Computed values

r2SCAN with semicore states gives an O atom (bonded to 3 Ga at 1.88 to 1.90 Å) in non-crystalline In–Ga–Zn oxide with [In]:[Ga]:[Zn] = 1:3:2 (pristine, quenched model 1) (remark: such values missed their lab check; a learned potential made the glass) a quadrupole coupling C_Q of ¹⁷O of 6.48 MHz.